| Compound | System | Theory | Remark | Result |
|---|---|---|---|---|
| single Sb adatom at a close-packed step on vicinal Rh(100) | - | RPBE | the same calculation in r2SCAN+rVV10 missed its lab check on barriers | hopping barrier on the upper terrace 0.939 eV; hopping barrier along the step's foot 0.555 eV; barrier for descending the step by a hop, from its upper edge 1.208 eV; Ehrlich-Schwoebel barrier by a hop (descent saddle less terrace saddle) 0.333 eV; barrier for descending the step by exchange, from its upper edge 1.305 eV; Ehrlich-Schwoebel barrier by exchange (descent saddle less terrace saddle) 0.430 eV |
| the reaction SiH2F* → SiH2* + F* on Ni/Si-terminated NiSi(010) (axes b < a < c) | - | harmonic transition-state theory on RPBE//rev-vdW-DF2 | - | log10 of the backward rate constant in s⁻¹ (300 °C, per site at unit coverages) 4.7 |
| H/TiSi(210) (Si–Ti-terminated surface) | axes b < c < a, 1.0 H atoms/nm², most stable site | rev-vdW-DF2 | - | largest displacement of a host atom 0.14 Å; strain energy of the host lattice 0.07 eV |
| a-Ga-Zn-O (cation ratio Ga:Zn = 1:5) | O atom (bonded to 4 Zn; 2.93 Å from the defect) at an O vacancy with one H 2.8 Å away (charge -1; as H on metal; the missing O was bonded to 1 Ga and 2 Zn; the metals nearest to the vacant site are Zn at 1.5 Å, Ga at 1.6 Å, Zn at 1.9 Å, Zn at 3.2 Å and Zn at 3.5 Å) | LAK on r2SCAN geometries | such values missed their lab check; a learned potential made the glass; metals trap two of the electrons, and in HSE06 such forms are almost never as stable as charge +1 | quadrupole coupling C_Q of ¹⁷O -0.89 MHz |